First-principles data

Compound, Space group, Method, Result
titanium manganese boride TiMnB4, P6/mmm, r²SCAN, imaginary part of the dielectric constant due to interband transitions at 0.5 eV 56; imaginary part of the dielectric constant due to interband transitions at 0.75 eV 44; imaginary part of the dielectric constant due to interband transitions at 1 eV 36; imaginary part of the dielectric constant due to interband transitions at 1.25 eV 37; imaginary part of the dielectric constant due to interband transitions at 1.5 eV 29; imaginary part of the dielectric constant due to interband transitions at 2 eV 21
Ru6Ga5Al intermetallic, Cmmm, r²SCAN, imaginary part of the dielectric constant due to interband transitions at 3 eV 11; imaginary part of the dielectric constant due to interband transitions at 5 eV 5.5
Ir3Te4Se2, C2/m, r²SCAN, imaginary part of the dielectric constant due to interband transitions at 3 eV 18; imaginary part of the dielectric constant due to interband transitions at 5 eV 9.3
Y5CuSe4, C2/m, r²SCAN, imaginary part of the dielectric constant due to interband transitions at 3 eV 3.5; imaginary part of the dielectric constant due to interband transitions at 5 eV 6.0
Ba2GaBi4, I4/mmm, r2SCAN+rVV10, imaginary part of the dielectric constant due to interband transitions at 0.5 eV 44; imaginary part of the dielectric constant due to interband transitions at 0.75 eV 31; imaginary part of the dielectric constant due to interband transitions at 1 eV 26; imaginary part of the dielectric constant due to interband transitions at 1.25 eV 21; imaginary part of the dielectric constant due to interband transitions at 1.5 eV 18; imaginary part of the dielectric constant due to interband transitions at 2 eV 10
Cd2Re2O7, Fd-3m, r²SCAN, imaginary part of the dielectric constant due to interband transitions at 0.5 eV 22; imaginary part of the dielectric constant due to interband transitions at 0.75 eV 27; imaginary part of the dielectric constant due to interband transitions at 1 eV 19; imaginary part of the dielectric constant due to interband transitions at 1.25 eV 12; imaginary part of the dielectric constant due to interband transitions at 1.5 eV 8.7; imaginary part of the dielectric constant due to interband transitions at 2 eV 2.4
calcium magnesium platinum germanide CaMgPt2Ge2, P-3m1, r²SCAN, imaginary part of the dielectric constant due to interband transitions at 0.5 eV 14; imaginary part of the dielectric constant due to interband transitions at 0.75 eV 15; imaginary part of the dielectric constant due to interband transitions at 1 eV 22; imaginary part of the dielectric constant due to interband transitions at 1.25 eV 21; imaginary part of the dielectric constant due to interband transitions at 1.5 eV 13; imaginary part of the dielectric constant due to interband transitions at 2 eV 8.1
SrScPt2Ga intermetallic, I-4m2, r²SCAN, imaginary part of the dielectric constant due to interband transitions at 3 eV 11; imaginary part of the dielectric constant due to interband transitions at 5 eV 7.4
YTaPd6 intermetallic, P4/mmm, r²SCAN, imaginary part of the dielectric constant due to interband transitions at 0.5 eV 18; imaginary part of the dielectric constant due to interband transitions at 0.75 eV 20; imaginary part of the dielectric constant due to interband transitions at 1 eV 18; imaginary part of the dielectric constant due to interband transitions at 1.25 eV 18; imaginary part of the dielectric constant due to interband transitions at 1.5 eV 21; imaginary part of the dielectric constant due to interband transitions at 2 eV 38
Sr4Pd3Zn intermetallic, Pmm2, r²SCAN, imaginary part of the dielectric constant due to interband transitions at 3 eV 7.0; imaginary part of the dielectric constant due to interband transitions at 5 eV 2.9
Ca2CoIr3 intermetallic, R-3m, r²SCAN, imaginary part of the dielectric constant due to interband transitions at 0.5 eV 62; imaginary part of the dielectric constant due to interband transitions at 0.75 eV 54; imaginary part of the dielectric constant due to interband transitions at 1 eV 44; imaginary part of the dielectric constant due to interband transitions at 1.25 eV 48; imaginary part of the dielectric constant due to interband transitions at 1.5 eV 47; imaginary part of the dielectric constant due to interband transitions at 2 eV 26
SrCo2Al9, I41/amd, r²SCAN, imaginary part of the dielectric constant due to interband transitions at 3 eV 22; imaginary part of the dielectric constant due to interband transitions at 5 eV 7.9